ordered Si₀.₅Sn₀.₅ (Cm), at 6 GPa / r2SCAN / theoretical band gap 0.00 eV
ordered Sc₀.₂₅In₀.₂₅Al₀.₅N (R3̄m), at 2.5 GPa / PET-OMat-S+D3(BJ) (machine-learned potential) / volume 10.0 Å³ per atom
Pb₂ZnSnSe₄ (P2/m) / PET-OMAD-S (machine-learned potential) (remark: without LO-TO splitting) / highest zone-center phonon 152 cm⁻¹
ordered Ga₀.₇₅Al₀.₂₅P₀.₂₅As₀.₇₅ (R3m) / TM / theoretical band gap 1.32 eV
Ca₂NI (P6₃/mmc), +1% (101̄0) biaxial strain / r2SCAN+D3(BJ)-ATM / energy relative to the unstrained cell 1.660 meV/atom / mean in-plane stress, positive in tension 1.165 GPa
Co₄Rh (I4/m) / r2SCAN (remark: without LO-TO splitting) / highest zone-center phonon 245 cm⁻¹
AuPSeS (P1) / vdW-DF3-opt1 / energy of mixing from AuPS2 and AuPSe2 in the Cm structure 4.078 meV/atom
Na₂ScO₆Cl (R3̄) / HSE06 / lattice constant a 5.210 Å / lattice constant c 12.69 Å / density 3.715 g/cm³ / mean distance to the nearest neighbour 1.829 Å